Calculated properties

Within Meep, on r2SCAN, BiPtO (space group P4/nmm) is found to have an extinction ratio of the wire-grid polariser at a wavelength of 365 nm of 30.1 dB and a TM transmittance of the wire-grid polarizer at 365 nm of 66 %.
NiPdS3 (space group P2_1/m, no. 11) was studied in r2SCAN+rVV10, where its formation energy from the elements equals -0.3 eV/atom.
Within derived from AMSET without the carriers' screening of phonons (r2SCAN's bands fitted to HSE06's, with spin-orbit coupling), and from the phonons' Boltzmann equation (r2SCAN), Cu3TaTe4 (space group P-43m, no. 215) (temperature: 300) is found to have a p-type zT_max at 600 K with κ_lat extrapolated from 300 K of 0.68.
Sr2SbI (space group R-3m, no. 166) (temperature: 900, bands: hse06, carriers: electrons, doping: 19) was studied in AMSET without the carriers' screening of phonons (r2SCAN's bands fitted to HSE06's, with spin-orbit coupling), where its electron mobility at 900 K (AMSET) equals 10 cm² V⁻¹ s⁻¹, its electron mobility μ_e at 900 K along the second-highest-mobility axis (AMSET) equals 10 cm² V⁻¹ s⁻¹, its relative contribution of polar optical phonons to electron scattering in the pure crystal at 900 K equals 97 %, its Fröhlich scattering rate for electrons in the pristine material at 900 K equals 397.8 per ps, its μ_e (n = 10¹⁹ cm⁻³, 900 K, AMSET) equals 10 cm² V⁻¹ s⁻¹ and its n-type electrical conductivity from AMSET at a carrier density of 10¹⁹ cm⁻³ and T = 900 K equals 16 S/cm.
NaCa3Bi3 (space group R3c, no. 161) was studied in PBEsol, where its magnetic moment per atom equals 0.0 Bohr magnetons per atom.
Within r2SCAN+U, Ni4VO4(PO4)F2 (space group Cc, no. 9) is found to have a formation energy from the elements of -2.0 eV/atom.
Sc2O2S (01-11) (space group P-3m1, no. 164) was studied in r2SCAN, where its ionization energy equals 5.5 eV.
Within r2SCAN+rVV10, NbOF (space group P6_3mc, no. 186) is found to have a bulk modulus of 92 GPa.
La3Ga5O12 (space group Ia-3d, no. 230) (wavelength: 213, thickness: 1200, diameter: 40, bias: 3, gap: HSE06, bands: semilocal) was studied in HSE06, with r2SCAN's spin-orbit correction, where its calculated bandgap of the photodiode absorber equals 4.77 eV.
Within HSE06, GeSi5 (space group Pbam, no. 55) is found to have a calculated direct gap E_g^dir of 1.30 eV.
Within r2SCAN, MgIn2P12N22 (space group Pm) (temperature: 300) is found to have a highest principal lattice thermal conductivity (LTC) at room temperature from an r2SCAN phonon BTE calculation of 31.02 W m⁻¹ K⁻¹, an average lattice thermal conductivity κ_L at room temperature without isotope scattering (Boltzmann transport equation, r2SCAN) of 19.45 W m⁻¹ K⁻¹, a 4ph scattering rate Γ_4ph normalised by the total rate for heat-carrying modes at room temperature (BTE with r2SCAN force constants) of 3.9 %, a thermal-conductivity-weighted median phonon mean free path at room temperature from r2SCAN BTE calculations of 261.3 nm, a κ_ph,a (300 K, r2SCAN BTE) of 31.01 W m⁻¹ K⁻¹ and a r2SCAN lattice thermal conductivity κ_L in the b direction at room temperature from the phonon Boltzmann equation of 23.44 W m⁻¹ K⁻¹.
Rh2Ir (space group Immm, no. 71) was studied in r2SCAN, where its V/N equals 14 Å3/atom.